First-principles data

Crystal	Space group	Functional	Absolute value of the nuclear quadrupole coupling constant of chlorine [MHz]	Highest pure quadrupole resonance frequency of chlorine [MHz]
C20H40Cl2CoN8O6	No. 2	r2SCAN+rVV10	2.58	1.37